| Compound | Space group | Functional | Maximum local moment m_max [μB] | Magnetization [T] | min(E_non-FM) − EFM [meV per magnetic atom] |
|---|---|---|---|---|---|
| barium molybdenum oxide BaMoO2 | P4/mmm | r2SCAN+U | 1.97 | 0.00 | -406 |